Computed values

When the reaction Si-Si + HCl → Si-Cl + H-Si of one molecule with one Si-Si bond in silicon-rich hydrogenated amorphous silicon nitride (SiN:H) with 13% H (modelled as Si52N56H16) (at one 2.43 Å bond picked for a low transition state, with the attacked Si bonded to 1 H, 2 N and 1 Si, and the leaving Si to 3 N and 1 Si at angles of 91°, 98° and 145° to the bond) is calculated with r²SCAN+rVV10 (remark: this method missed its lab check on reaction energies; the glass is a bond-switching model), the reaction free energy (25 °C, 1 bar of each gas) is 0.28 eV, the reaction free energy (400 °C, 1 bar of each gas) is 0.89 eV and the reaction free energy (900 °C, 1 bar of each gas) is 1.68 eV.
We ran r²SCAN+rVV10 on the reaction Si-O + H2 → Si-H + H-O of one molecule with one Si-O bond in SiOₓ glass (x = 1.75, simulated as Si40O70) (at one 1.63 Å bond picked as typical, with the attacked Si bonded to 3 O and 1 Si, and the leaving O to 2 Si at an angle of 144° to the bond) (remark: this method missed its lab check on reaction energies; the glass is a bond-switching model) and found that its reaction free energy (25 °C, 1 bar of each gas) is 2.13 eV, its reaction free energy (400 °C, 1 bar of each gas) is 2.58 eV and its reaction free energy (900 °C, 1 bar of each gas) is 3.18 eV.
We ran r²SCAN+rVV10 on the reaction Si-O + H2 → Si-H + H-O of one molecule with one Si-O bond in densified vitreous SiO2 (at one 1.65 Å bond picked for a low product, with the attacked Si bonded to 4 O, and the leaving O to 2 Si at an angle of 124° to the bond) (remark: this method missed its lab check on reaction energies; the glass is a bond-switching model) and found that its reaction free energy (25 °C, 1 bar of each gas) is 0.85 eV, its reaction free energy (400 °C, 1 bar of each gas) is 1.33 eV and its reaction free energy (900 °C, 1 bar of each gas) is 1.97 eV.
We ran r²SCAN+rVV10 on the reaction Si-H + H2S → Si-SH + H2 of one molecule with one Si-H bond in amorphous SiC:H dielectric whose H atomic fraction is 42% (represented by Si40C44H60) (at one 1.49 Å bond picked for a low transition state, with the attacked Si bonded to 1 H and 3 C, and the leaving H to 1 Si) (remark: this method missed its lab check on reaction energies; the glass is a bond-switching model) and found that its ΔG_r (byproduct removed to the gas phase, T = 25 °C, p_i = 1 bar for every gas) is -0.31 eV, its ΔG_r (byproduct removed to the gas phase, T = 400 °C, p_i = 1 bar for every gas) is -0.18 eV and its ΔG_r (byproduct removed to the gas phase, T = 900 °C, p_i = 1 bar for every gas) is -0.05 eV.
We ran r²SCAN+rVV10 on the reaction Si-N + H2S → Si-SH + H-N of one molecule with one Si-N bond in amorphous SiOCN (hydrogen content 11 at.%, cell composition Si40O40N18C10H14) (at one 1.74 Å bond picked as typical, with the attacked Si bonded to 3 O and 1 N, and the leaving N to 1 H and 2 Si at angles of 107° and 139° to the bond) (remark: this method missed its lab check on reaction energies; the glass is a bond-switching model; the attacked bond doesn't fully break) and found that its reaction free energy (25 °C, 1 bar of each gas) is 2.10 eV, its reaction free energy (400 °C, 1 bar of each gas) is 2.73 eV and its reaction free energy (900 °C, 1 bar of each gas) is 3.53 eV.
We ran r²SCAN+rVV10 on the reaction Hf-O + CH3OH → Hf-OCH3 + H-O of one molecule with one Hf-O bond in amorphous HfSiO4 (at one 1.87 Å bond picked for a low product, with the attacked Hf bonded to 6 O, and the leaving O to 2 Hf at an angle of 149° to the bond) (remark: this method missed its lab check on reaction energies; a learned potential made the glass; other bonds change too; the search is unsure in glasses with a metal; the attacked bond doesn't fully break) and found that its reaction free energy (25 °C, 1 bar of each gas) is -0.83 eV, its reaction free energy (400 °C, 1 bar of each gas) is -0.10 eV and its reaction free energy (900 °C, 1 bar of each gas) is 0.82 eV.
When the reaction S-S + CH3OH → S-OCH3 + H-S of one molecule with one S-S bond in amorphous-phase GeS2 (at one 2.06 Å bond picked for a low transition state, with the attacked S bonded to 1 S and 1 Ge, and the leaving S to 1 S and 1 Ge at an angle of 100° to the bond) is calculated with r²SCAN+rVV10 (remark: this method missed its lab check on reaction energies; a learned potential made the glass; other bonds change too), the reaction free energy (25 °C, 1 bar of each gas) is 1.64 eV, the reaction free energy (400 °C, 1 bar of each gas) is 2.30 eV and the reaction free energy (900 °C, 1 bar of each gas) is 3.12 eV.
We ran r²SCAN+rVV10 on the reaction As-Se + HCl → As-Cl + H-Se of one molecule with one As-Se bond in amorphous-phase As2Se3 (at one 2.41 Å bond picked as typical, with the attacked As bonded to 3 Se, and the leaving Se to 2 As at an angle of 93° to the bond) (remark: this method missed its lab check on reaction energies; a learned potential made the glass) and found that its reaction free energy (25 °C, 1 bar of each gas) is 0.85 eV, its reaction free energy (400 °C, 1 bar of each gas) is 1.36 eV and its reaction free energy (900 °C, 1 bar of each gas) is 2.01 eV.
When the reaction Mg-O + H2 → Mg-H + H-O of one molecule with one Mg-O bond in amorphous-phase MgSiO3 (at one 2.21 Å bond picked as typical, with the attacked Mg bonded to 5 O, and the leaving O to 2 Si and 1 Mg at angles of 90° and 120° to the bond) is calculated with r²SCAN+rVV10 (remark: this method missed its lab check on reaction energies; a learned potential made the glass; other bonds change too; the search is unsure in glasses with a metal), the reaction free energy (25 °C, 1 bar of each gas) is 2.04 eV, the reaction free energy (400 °C, 1 bar of each gas) is 2.53 eV and the reaction free energy (900 °C, 1 bar of each gas) is 3.18 eV.
When the reaction Sn-O + CH3OH → Sn-OCH3 + H-O of one molecule with one Sn-O bond in amorphous SnO2 (at one 1.93 Å bond picked for a low transition state, with the attacked Sn bonded to 5 O, and the leaving O to 2 Sn at an angle of 141° to the bond) is calculated with r²SCAN+rVV10 (remark: this method missed its lab check on reaction energies; a learned potential made the glass; other bonds change too; the search is unsure in glasses with a metal; the attacked bond doesn't fully break), the reaction free energy (25 °C, 1 bar of each gas) is 1.37 eV, the reaction free energy (400 °C, 1 bar of each gas) is 2.19 eV and the reaction free energy (900 °C, 1 bar of each gas) is 3.25 eV.
When the reaction Si-O + HCl → Si-Cl + H-O of one molecule with one Si-O bond in amorphous-phase Hf2Si2O5N2 (at one 1.6 Å bond picked for a low transition state and for a low product, with the attacked Si bonded to 3 O and 1 N, and the leaving O to 1 Si and 1 Hf at an angle of 137° to the bond) is calculated with r²SCAN+rVV10 (remark: this method missed its lab check on reaction energies; a learned potential made the glass; other bonds change too; the search is unsure in glasses with a metal; the attacked bond doesn't fully break), the reaction free energy (25 °C, 1 bar of each gas) is 0.39 eV, the reaction free energy (400 °C, 1 bar of each gas) is 0.98 eV and the reaction free energy (900 °C, 1 bar of each gas) is 1.74 eV.
We ran r²SCAN+rVV10 on the reaction Al-O + H2 → Al-H + H-O of one molecule with one Al-O bond in amorphous HfAl2O5 (at one 1.79 Å bond picked as typical, with the attacked Al bonded to 4 O, and the leaving O to 1 Al and 2 Hf at angles of 120° and 128° to the bond) (remark: this method missed its lab check on reaction energies; a learned potential made the glass; other bonds change too; the search is unsure in glasses with a metal; the attacked bond doesn't fully break) and found that its reaction free energy (25 °C, 1 bar of each gas) is 2.52 eV, its reaction free energy (400 °C, 1 bar of each gas) is 3.02 eV and its reaction free energy (900 °C, 1 bar of each gas) is 3.70 eV.